DFT results

NaSn (I41/acd) | strained cells' stresses (r²SCAN) | longitudinal modulus, as AMSET was given it: 35 GPa